First-principles data

## ErNi2O5Sc (P-1, triclinic)
PET-OMat, harmonic, on a structure that the potential relaxed and DFT didn't results
frequency of the softest zone-centre optic mode with a machine-learning interatomic potential (negative when imaginary): 43 cm-1
MLIP highest zone-center phonon frequency without the non-analytical correction: 622 cm-1
MLIP-predicted frequency of the softest cell-doubling mode (negative for an unstable mode): 22 cm-1
largest imaginary phonon frequency from a machine-learning potential (given as negative, 0 if none): 0 cm-1
maximum phonon frequency (machine-learning potential): 648 cm-1
average vibrational frequency calculated with a machine-learned force field: 315 cm-1

## GaLaS5Sr2 (Pnma, orthorhombic)
PET-MAD, harmonic, on a structure that the potential relaxed and DFT didn't results
frequency of the softest zone-centre optic mode with a machine-learning interatomic potential (negative when imaginary): 43 cm-1
MLIP highest zone-center phonon frequency without the non-analytical correction: 416 cm-1
MLIP-predicted frequency of the softest cell-doubling mode (negative for an unstable mode): 30 cm-1
largest imaginary phonon frequency from a machine-learning potential (given as negative, 0 if none): 0 cm-1
maximum phonon frequency (machine-learning potential): 423 cm-1
average vibrational frequency calculated with a machine-learned force field: 169 cm-1

## GeMoO6Ti (P-421m, tetragonal)
PET-OMat, harmonic, on a structure that the potential relaxed and DFT didn't results
frequency of the softest zone-centre optic mode with a machine-learning interatomic potential (negative when imaginary): -40 cm-1
MLIP highest zone-center phonon frequency without the non-analytical correction: 749 cm-1
MLIP-predicted frequency of the softest cell-doubling mode (negative for an unstable mode): -47 cm-1
largest imaginary phonon frequency from a machine-learning potential (given as negative, 0 if none): -47 cm-1
maximum phonon frequency (machine-learning potential): 770 cm-1

## CoMoNiS4 (I-42d, tetragonal)
PET-OMat, harmonic, on a structure that the potential relaxed and DFT didn't results
frequency of the softest zone-centre optic mode with a machine-learning interatomic potential (negative when imaginary): 89 cm-1
MLIP highest zone-center phonon frequency without the non-analytical correction: 515 cm-1
MLIP-predicted frequency of the softest cell-doubling mode (negative for an unstable mode): 51 cm-1
largest imaginary phonon frequency from a machine-learning potential (given as negative, 0 if none): 0 cm-1
maximum phonon frequency (machine-learning potential): 515 cm-1
average vibrational frequency calculated with a machine-learned force field: 257 cm-1

## InN2Sc2 (Pmmn, orthorhombic)
PET-MAD, harmonic, on a structure that the potential relaxed and DFT didn't results
frequency of the softest zone-centre optic mode with a machine-learning interatomic potential (negative when imaginary): 3 cm-1
MLIP highest zone-center phonon frequency without the non-analytical correction: 618 cm-1
MLIP-predicted frequency of the softest cell-doubling mode (negative for an unstable mode): 1 cm-1
largest imaginary phonon frequency from a machine-learning potential (given as negative, 0 if none): 0 cm-1
maximum phonon frequency (machine-learning potential): 650 cm-1
average vibrational frequency calculated with a machine-learned force field: 315 cm-1

## BiFMg2Se3 (P21/c, monoclinic)
PET-MAD, harmonic, on a structure that the potential relaxed and DFT didn't results
frequency of the softest zone-centre optic mode with a machine-learning interatomic potential (negative when imaginary): 17 cm-1
MLIP highest zone-center phonon frequency without the non-analytical correction: 386 cm-1
MLIP-predicted frequency of the softest cell-doubling mode (negative for an unstable mode): 11 cm-1
largest imaginary phonon frequency from a machine-learning potential (given as negative, 0 if none): 0 cm-1
maximum phonon frequency (machine-learning potential): 396 cm-1
average vibrational frequency calculated with a machine-learned force field: 162 cm-1

## Ge2WSe7 (P2)
PET-MAD, harmonic, on a structure that the potential relaxed and DFT didn't results
frequency of the softest zone-centre optic mode with a machine-learning interatomic potential (negative when imaginary): 7 cm-1
MLIP highest zone-center phonon frequency without the non-analytical correction: 312 cm-1
MLIP-predicted frequency of the softest cell-doubling mode (negative for an unstable mode): 4 cm-1
largest imaginary phonon frequency from a machine-learning potential (given as negative, 0 if none): 0 cm-1
maximum phonon frequency (machine-learning potential): 312 cm-1
average vibrational frequency calculated with a machine-learned force field: 159 cm-1

## CuF4Sc2Te2 (C2/m, monoclinic)
PET-MAD, harmonic, on a structure that the potential relaxed and DFT didn't results
frequency of the softest zone-centre optic mode with a machine-learning interatomic potential (negative when imaginary): 10 cm-1
MLIP highest zone-center phonon frequency without the non-analytical correction: 624 cm-1
MLIP-predicted frequency of the softest cell-doubling mode (negative for an unstable mode): 5 cm-1
largest imaginary phonon frequency from a machine-learning potential (given as negative, 0 if none): 0 cm-1
maximum phonon frequency (machine-learning potential): 637 cm-1
average vibrational frequency calculated with a machine-learned force field: 211 cm-1

## ScRu3Au (P21/c)
PET-MAD, harmonic, on a structure that the potential relaxed and DFT didn't results
frequency of the softest zone-centre optic mode with a machine-learning interatomic potential (negative when imaginary): 13 cm-1
MLIP highest zone-center phonon frequency without the non-analytical correction: 313 cm-1
MLIP-predicted frequency of the softest cell-doubling mode (negative for an unstable mode): 6 cm-1
largest imaginary phonon frequency from a machine-learning potential (given as negative, 0 if none): 0 cm-1
maximum phonon frequency (machine-learning potential): 313 cm-1
average vibrational frequency calculated with a machine-learned force field: 165 cm-1

## InTe2 (Pmma)
PET-MAD, harmonic, on a structure that the potential relaxed and DFT didn't results
frequency of the softest zone-centre optic mode with a machine-learning interatomic potential (negative when imaginary): 12 cm-1
MLIP highest zone-center phonon frequency without the non-analytical correction: 194 cm-1
MLIP-predicted frequency of the softest cell-doubling mode (negative for an unstable mode): 7 cm-1
largest imaginary phonon frequency from a machine-learning potential (given as negative, 0 if none): 0 cm-1
maximum phonon frequency (machine-learning potential): 194 cm-1
average vibrational frequency calculated with a machine-learned force field: 99 cm-1

## Ni3PdSb3 (Cmcm, orthorhombic)
a learned potential, harmonic, on a structure that the potential relaxed and DFT didn't results
frequency of the softest zone-centre optic mode with a machine-learning interatomic potential (negative when imaginary): -27 cm-1
MLIP highest zone-center phonon frequency without the non-analytical correction: 274 cm-1
MLIP-predicted frequency of the softest cell-doubling mode (negative for an unstable mode): -36 cm-1
largest imaginary phonon frequency from a machine-learning potential (given as negative, 0 if none): -36 cm-1
maximum phonon frequency (machine-learning potential): 274 cm-1

## La2O5Sr2 (P21/m, monoclinic)
PET-MAD, harmonic, on a structure that the potential relaxed and DFT didn't results
frequency of the softest zone-centre optic mode with a machine-learning interatomic potential (negative when imaginary): 13 cm-1
MLIP highest zone-center phonon frequency without the non-analytical correction: 544 cm-1
MLIP-predicted frequency of the softest cell-doubling mode (negative for an unstable mode): 7 cm-1
maximum phonon frequency (machine-learning potential): 545 cm-1

## F7FeZr (Fddd, orthorhombic)
PET-OMat, harmonic, on a structure that the potential relaxed and DFT didn't results
frequency of the softest zone-centre optic mode with a machine-learning interatomic potential (negative when imaginary): 39 cm-1
MLIP highest zone-center phonon frequency without the non-analytical correction: 636 cm-1
MLIP-predicted frequency of the softest cell-doubling mode (negative for an unstable mode): 40 cm-1
largest imaginary phonon frequency from a machine-learning potential (given as negative, 0 if none): 0 cm-1
maximum phonon frequency (machine-learning potential): 650 cm-1
average vibrational frequency calculated with a machine-learned force field: 282 cm-1

## Bi2SnTe5 (P-3m1, trigonal)
PET-MAD, harmonic, on a structure that the potential relaxed and DFT didn't results
frequency of the softest zone-centre optic mode with a machine-learning interatomic potential (negative when imaginary): 9 cm-1
MLIP highest zone-center phonon frequency without the non-analytical correction: 180 cm-1
MLIP-predicted frequency of the softest cell-doubling mode (negative for an unstable mode): 5 cm-1
largest imaginary phonon frequency from a machine-learning potential (given as negative, 0 if none): 0 cm-1
maximum phonon frequency (machine-learning potential): 180 cm-1
average vibrational frequency calculated with a machine-learned force field: 80 cm-1

## AlF2NSeSi (Cc, monoclinic)
PET-MAD, harmonic, on a structure that the potential relaxed and DFT didn't results
frequency of the softest zone-centre optic mode with a machine-learning interatomic potential (negative when imaginary): 33 cm-1
MLIP highest zone-center phonon frequency without the non-analytical correction: 978 cm-1
MLIP-predicted frequency of the softest cell-doubling mode (negative for an unstable mode): 9 cm-1
largest imaginary phonon frequency from a machine-learning potential (given as negative, 0 if none): 0 cm-1
average vibrational frequency calculated with a machine-learned force field: 392 cm-1
ω_upper/ω_lower of the lowest phonon gap (MLIP, 1 if none): 1.26

## CoCrIrPdPtZn3 (P4mm, tetragonal)
PET-OMat, harmonic, on a structure that the potential relaxed and DFT didn't results
frequency of the softest zone-centre optic mode with a machine-learning interatomic potential (negative when imaginary): -70 cm-1
MLIP highest zone-center phonon frequency without the non-analytical correction: 294 cm-1
MLIP-predicted frequency of the softest cell-doubling mode (negative for an unstable mode): -98 cm-1
largest imaginary phonon frequency from a machine-learning potential (given as negative, 0 if none): -98 cm-1
maximum phonon frequency (machine-learning potential): 294 cm-1